Computed values

| Crystal | Symmetry | System | Method | Remark | Result | lab value |
|---|---|---|---|---|---|---|
| tetragonal Zr3La2Na2O10 | I4/mmm | at 2 gigapascals | PBEsol | - | hole mass (harmonic mean over directions) 1.328 m_e | - |
| tetragonal Zr3HfO8 | P-4m2 | ε_biax = +3% in the (001) plane | PBE | doubtful | hole mass (harmonic mean over directions) 1.367 m_e | - |
| Cd2Zn6S5Se3 | P3m1 | +1% biaxial strain in the (11-20) plane | PBEsol | - | hole mass (harmonic mean over directions) 0.357 m_e; energy relative to the unstrained cell 1.366 meV/atom; mean in-plane stress, positive in tension 1.157 GPa | - |
| smithsonite (zinc(II) carbonate) | R-3c | ε_biax = +0.5% in the (0001) plane | GLLB-SC | - | hole mass (harmonic mean over directions) 2.005 m_e | - |
| tetragonal Al2YScO6 | P4/mmm | at 20 gigapascals | PBEsol | - | hole mass (harmonic mean over directions) 0.662 m_e | - |
| ZnTe | F-43m | - | PBEsol+D3 | - | hole mass (harmonic mean over directions) 0.162 m_e | hole mass 0.68 m_e |
| tetragonal Zr2Pb3O7 | I4/mmm | at 6 gigapascals | PBEsol | - | hole mass (harmonic mean over directions) 0.500 m_e | - |
| Li2S | P42/mnm | - | rev-vdW-DF2 | - | hole mass (harmonic mean over directions) 0.847 m_e | - |
| ScTlMo2O8 | P-3m1 | +2.4% uniaxial strain along [0001], other dimensions held | PBEsol | doubtful | hole mass (harmonic mean over directions) 2.551 m_e | - |
| orthorhombic SnGeSi2O8 | Imm2 | - | PBEsol | - | hole mass (harmonic mean over directions) 1.340 m_e | - |
| tetragonal Ti2Pb3O7 | I4/mmm | cell parameters taken from Pb3Zr2O7 | PBE | doubtful | hole mass (harmonic mean over directions) 2.487 m_e | - |
| B3 silver(I) bromide | - | ε_biax = +1.5% in the (001) plane | LDA | - | hole mass (harmonic mean over directions) 0.505 m_e | unstrained AgBr (Fm-3m): hole mass 0.79 m_e (single crystal, polaron mass; one of two values from band anisotropy, cyclotron resonance) |